Simulation summary

## (1-12) ZnZr6O surface (P-1, triclinic)
DFT (r2SCAN) results
E_surf: 1.61 J m-2

## Ta3Pd7Au2 (I4/mmm), (001) surface, another cut
DFT (r2SCAN) results
E_surf: 2.04 J m-2

## (101) Pd3MnO8 surface (P2/m, monoclinic)
DFT (r2SCAN) results
E_surf: 1.08 J m-2

## (011) Mg5Pr4Ge6 surface (Cmc21, orthorhombic)
DFT (r2SCAN) results
E_surf: 0.97 J m-2

## SrLaFeO4 (I4mm), (100) surface
r2SCAN+U results
E_surf: 1.13 J m-2

## (11-22) Pb3CdZr5 surface (P63/mcm, hexagonal)
DFT (r2SCAN) results
E_surf: 1.33 J m-2

## (100) Be2SeS surface (P-4m2, tetragonal)
DFT (r2SCAN) results
E_surf: 0.61 J m-2

## (103) Ni3Ca5 surface (I4/mcm, tetragonal), NSP calculation
DFT (r2SCAN) results
E_surf: 0.72 J m-2

## (111) Au3Fe surface (P4/mmm, tetragonal)
DFT (r2SCAN) results
E_surf: 0.95 J m-2

## (110) Ni2Mg2H5 surface (P4/mmm, tetragonal), NSP calculation
DFT (r2SCAN) results
E_surf: 0.81 J m-2

## LiCa4B3N6 (Im-3m), (310) surface
DFT (r2SCAN) results
E_surf: 1.43 J m-2

## (11-24) AlNaPH surface (P63mc, hexagonal)
DFT (r2SCAN) results
E_surf: 0.76 J m-2

## (11-20) Mg4TeSe3 surface (R3m, rhombohedral)
r2SCAN+rVV10 results
E_surf: 0.55 J m-2

## (010) Au5Cu2 surface (C2/c, monoclinic)
DFT (r2SCAN) results
remark: perhaps lowered by a distortion
E_surf: 0.95 J m-2

## (021) Ni2GdB2 surface (C2/c, monoclinic)
DFT (r2SCAN) results
E_surf: 1.86 J m-2

## (211) CrTa2B2 surface (P4/mbm, tetragonal), NSP calculation
DFT (r2SCAN) results
E_surf: 3.75 J m-2

## (311) AlAs surface
DFT (r2SCAN) results
remark: may be polar
E_surf: 1.14 J m-2

## (010) ZnTiHfN surface (Cmcm, orthorhombic)
DFT (r2SCAN) results
E_surf: 1.73 J m-2

## (110) CdHg2Se2S surface (Cmc21, orthorhombic)
r2SCAN+rVV10 results
E_surf: 0.33 J m-2

## Cd5TeSe4 (P3m1), (11-21) surface
DFT (r2SCAN) results
E_surf: 0.34 J m-2

## (11-26) Cd5Te4S surface (R3m, rhombohedral)
r2SCAN+rVV10 results
E_surf: 0.50 J m-2

## Hf2Zn (I4/mmm), (116) surface
DFT (r2SCAN) results
E_surf: 2.08 J m-2

## (10-11) RhCoCa3O6 surface (R-3c, rhombohedral)
DFT (r2SCAN) results
E_surf: 1.19 J m-2

## Ag3Au3In (P63/m), (10-10) surface
DFT (r2SCAN) results
E_surf: 0.89 J m-2

## (150) Ru5Zr2Si3 surface (Cmc21, orthorhombic)
DFT (r2SCAN) results
E_surf: 2.40 J m-2

## (10-12) Na3BrCl2 surface (P-3m1, trigonal)
DFT (r2SCAN) results
E_surf: 0.18 J m-2

## (22-43) Ga2CuLi6 surface (R-3m, rhombohedral)
DFT (r2SCAN) results
E_surf: 0.69 J m-2

## (120) Mg4Te3Se surface (Pmn21, orthorhombic)
DFT (r2SCAN) results
E_surf: 0.38 J m-2

## Sc5Bi4Se (I4/mmm), (001) surface
DFT (r2SCAN) results
E_surf: 0.42 J m-2

## (111) Pt2Ca2Ge surface (Fdd2, orthorhombic)
DFT (r2SCAN) results
E_surf: 0.99 J m-2

## (103) RuTh2Si3 surface (Imm2, orthorhombic)
DFT (r2SCAN) results
E_surf: 1.43 J m-2

## (0001) Ni13La3B2 surface (P6/mmm, hexagonal)
DFT (r2SCAN) results
E_surf: 1.72 J m-2